Sr2YSbO6 (P2_1/c) / DFT-r2SCAN / mean Bader charge (Sr): 1.62 e / mean Bader charge (Y): 2.22 e / mean Bader charge (Sb): 3.05 e / mean Bader charge (O): -1.42 e
KCuGaF6 (Pnma) / r2SCAN+U / mean Bader charge (K): 0.92 e / mean Bader charge (Cu): 1.47 e / mean Bader charge (Ga): 2.20 e / mean Bader charge (F): -0.77 e
CsTl2FeF6 (P21/c) / r2SCAN+U / mean Bader charge (Cs): 0.91 e / mean Bader charge (Tl): 0.87 e / mean Bader charge (Fe): 2.13 e / mean Bader charge (F): -0.80 e
arsenopyrite-type RuSbS / DFT-r2SCAN / mean Bader charge (Ru): 0.11 e / mean Bader charge (Sb): 0.52 e / mean Bader charge (S): -0.62 e
C6H8N6 (C2/c) / r2SCAN+rVV10 / mean Bader charge (C): 0.80 e / mean Bader charge (H): 0.10 e / mean Bader charge (N): -0.94 e
ZrS2Cl2 (C2/m) / r2SCAN+rVV10 / mean Bader charge (Zr): 2.22 e / mean Bader charge (S): -0.45 e / mean Bader charge (Cl): -0.65 e
MnSb3(PO4)6 (P1) / r2SCAN+U / mean Bader charge (Mn): 2.02 e / mean Bader charge (Sb): 3.30 e / mean Bader charge (P): 3.91 e / mean Bader charge (O): -1.47 e
NbMnAl2 (P4/mmm) / DFT-r2SCAN / mean Bader charge (Nb): 0.08 e / mean Bader charge (Mn): -0.45 e / mean Bader charge (Al): 0.19 e
Zr3NiAu2Zn3 (P-62m) / DFT-r2SCAN / mean Bader charge (Zr): 1.68 e / mean Bader charge (Ni): -0.95 e / mean Bader charge (Au): -1.83 e / mean Bader charge (Zn): -0.15 e
LiCaSnN (I4mm) / DFT-r2SCAN / mean Bader charge (Li): 0.86 e / mean Bader charge (Ca): 1.44 e / mean Bader charge (Sn): -0.44 e / mean Bader charge (N): -1.85 e
Y3Ag2Zn2 (C2/m) / DFT-r2SCAN / mean Bader charge (Y): 1.52 e / mean Bader charge (Ag): -1.54 e / mean Bader charge (Zn): -0.74 e
C13H10ClFO3S2 (P-1) / r2SCAN+rVV10 / mean Bader charge (C): 0.24 e / mean Bader charge (H): 0.07 e / mean Bader charge (O): -1.19 e / mean Bader charge (S): 0.26 e / mean Bader charge (Cl): -0.19 e / mean Bader charge (F): -0.69 e
K3LaY2Te6 (C2/m) / r2SCAN+rVV10 / mean Bader charge (K): 0.79 e / mean Bader charge (La): 1.76 e / mean Bader charge (Y): 1.89 e / mean Bader charge (Te): -1.32 e
Hf2Cu2Zn15 (R-3m) / DFT-r2SCAN / mean Bader charge (Hf): 1.50 e / mean Bader charge (Cu): -0.28 e / mean Bader charge (Zn): -0.16 e
La2NiAl (R3m) / DFT-r2SCAN / mean Bader charge (La): 0.86 e / mean Bader charge (Ni): -1.67 e / mean Bader charge (Al): -0.05 e
CoNiPt2 (Pmmm) / DFT-r2SCAN / mean Bader charge (Co): 0.62 e / mean Bader charge (Ni): 0.39 e / mean Bader charge (Pt): -0.50 e
IrBiSb (P2_1/c) / DFT-r2SCAN / mean Bader charge (Ir): -0.82 e / mean Bader charge (Bi): 0.38 e / mean Bader charge (Sb): 0.45 e
C19H11Cl2CuN3OS2 (P-1) / r2SCAN+rVV10 / mean Bader charge (Cu): 1.10 e / mean Bader charge (C): 0.17 e / mean Bader charge (O): -1.16 e / mean Bader charge (N): -1.29 e / mean Bader charge (H): 0.12 e / mean Bader charge (S): 0.40 e
Sr5IrAg (C2/c) / DFT-r2SCAN / mean Bader charge (Sr): 1.02 e / mean Bader charge (Ir): -2.99 e / mean Bader charge (Ag): -2.12 e
Cs2MnGaS4 (Fddd) / r2SCAN+rVV10 / mean Bader charge (Cs): 0.83 e / mean Bader charge (Mn): 1.22 e / mean Bader charge (Ga): 1.28 e / mean Bader charge (S): -1.04 e
Sc2Ni2In (Cmmm) / DFT-r2SCAN / mean Bader charge (Sc): 1.52 e / mean Bader charge (Ni): -1.12 e / mean Bader charge (In): -0.80 e
La2Cu3Zn4Al (P-4m2) / DFT-r2SCAN / mean Bader charge (La): 1.50 e / mean Bader charge (Cu): -0.59 e / mean Bader charge (Zn): -0.51 e / mean Bader charge (Al): 0.81 e
Y3Mg4Ni4 (Immm) / DFT-r2SCAN / mean Bader charge (Y): 1.50 e / mean Bader charge (Mg): 1.36 e / mean Bader charge (Ni): -2.49 e
C14H14O2S2 (P-1) / r2SCAN+rVV10 / mean Bader charge (C): 0.09 e / mean Bader charge (H): 0.06 e / mean Bader charge (O): -1.16 e / mean Bader charge (S): 0.09 e